* hexagonal SnPt₂Y(101̄0) slab (#194), 3.9 Å slab: r2SCAN γ_surf 1.76 J/m^2
* rhombohedral SnZn₃Ca₄(101̄0) slab (#166), 7.5 Å slab: HSE06 (remark: doubtful: it includes the strain energy of another functional's geometry) γ_surf 0.76 J/m^2
* CoCu2 (P-6m2), (11-20) surface, 4.9 Å film: r2SCAN γ_surf 2.03 J/m^2
* tetragonal Cu₅ZrSc₄(110) slab (#123), 9.0 Å slab: MACE-MPA-0 (machine-learned potential) γ_surf 1.20 J/m^2
* monoclinic SnCdO₃(010) slab (#11), 11.4 Å slab: SG4 (remark: doubtful: it includes the strain energy of another functional's geometry) γ_surf 1.09 J/m^2
* monoclinic Cd₅S₂SeTe₂(010) slab (#8), 8.7 Å slab: r2SCAN+SOC (remark: doubtful: it includes the strain energy of another functional's geometry) γ_surf 0.32 J/m^2
* D019 Fe3Ge (P63/mmc), (10-11) surface, 9.0 Å film: optPBE-vdW (remark: doubtful: it includes the strain energy of another functional's geometry) γ_surf 2.05 J/m^2
* α-V₂O₅(100) slab, 8.8 Å slab: PBEsol γ_surf 0.69 J/m^2
* tetragonal Fe₄Mo(110) slab (#87), 13.5 Å slab: EAM (force field) γ_surf 1.76 J/m^2
* rhombohedral AlZnAsS(112̄0) slab (#160), 5.9 Å slab: N12 (remark: doubtful: it includes the strain energy of another functional's geometry) γ_surf 0.56 J/m^2
* orthorhombic KCN(001) slab (#59), 15.8 Å slab: PET-OMAD-S (machine-learned potential) γ_surf 0.29 J/m^2
* tetragonal CuNiRhTa(100) slab (#119), 3.8 Å slab: SevenNet-l3i5 (machine-learned potential) γ_surf 1.75 J/m^2
* Y3Al (Pm-3m), (111) surface, 10.9 Å film: r2SCAN+rVV10 (remark: doubtful: it includes the strain energy of another functional's geometry) γ_surf 1.19 J/m^2
* tetragonal Sr₅SSe₄(100) slab (#139), 8.7 Å slab: LDA (remark: doubtful: it includes the strain energy of another functional's geometry) γ_surf 0.85 J/m^2
* rhombohedral HfBaAs₂(112̄0) slab (#166), 6.0 Å slab: HSE06 (remark: doubtful: it includes the strain energy of another functional's geometry) γ_surf 0.92 J/m^2
* rhombohedral InHf₂C(112̄0) slab (#160), 4.9 Å slab: HSE06 (remark: doubtful: it includes the strain energy of another functional's geometry) γ_surf 2.31 J/m^2
* tetragonal Pt₂YCa(110) slab (#123), 4.9 Å slab: HSE06 (remark: doubtful: it includes the strain energy of another functional's geometry) γ_surf 0.89 J/m^2
* BaRu2Ge2 (Fddd), (010) surface, 10.5 Å film: PET-OMat-S (machine-learned potential) γ_surf 1.27 J/m^2
* orthorhombic Zn₃Mg₂S₅(100) slab (#44), 5.8 Å slab: r2SCAN γ_surf 0.62 J/m^2
* Hf3TiIn (Cmcm), (001) surface, 8.7 Å film: HISS (remark: doubtful: it includes the strain energy of another functional's geometry) γ_surf 1.81 J/m^2
* tetragonal Al₂AgZr₂(100) slab (#127), 9.9 Å slab: vdW-DF3-opt2 (remark: doubtful: it includes the strain energy of another functional's geometry) γ_surf 1.98 J/m^2
* cubic CrNaCs₂F₆(110) slab (#225), 12.2 Å slab: PBEsol γ_surf 0.38 J/m^2
* monoclinic TiVLiSe₄(010) slab (#8), 6.9 Å slab: PBEsol γ_surf 0.57 J/m^2
* trigonal Pt₂YSrP₂(112̄0) slab (#164), 8.2 Å slab: HSE06 (remark: doubtful: it includes the strain energy of another functional's geometry) γ_surf 1.29 J/m^2
* hexagonal Mg₂Ge(101̄0) slab (#189), 18.5 Å slab: MACE-MPA-0 (machine-learned potential) γ_surf 0.71 J/m^2
* inverse trirutile Cr₂TeO₆(001) slab, 13.7 Å slab: r2SCAN+rVV10 (remark: doubtful: it includes the strain energy of another functional's geometry) γ_surf 1.91 J/m^2
* tetragonal CuCo₂Hf₃(110) slab (#123), 4.4 Å slab: PET-OMat-S (machine-learned potential) γ_surf 1.38 J/m^2
* orthorhombic AlSiP₃(001) slab (#62), 12.1 Å slab: revTPSS (remark: doubtful: it includes the strain energy of another functional's geometry) γ_surf 0.73 J/m^2
* BaInSb (Pnma), (001) surface, 9.9 Å film: WC (remark: doubtful: it includes the strain energy of another functional's geometry) γ_surf 0.49 J/m^2
* hexagonal NiCo₂Ir(112̄0) slab (#187), 5.2 Å slab: PET-OMat-S (machine-learned potential) γ_surf 2.53 J/m^2
* tetragonal Ni₂PtFeMn₂(110) slab (#99), 3.8 Å slab: PBEsol γ_surf 2.21 J/m^2
* monoclinic K₂HOCl(100) slab (#11), 12.1 Å slab: SevenNet-0 (machine-learned potential) γ_surf 0.18 J/m^2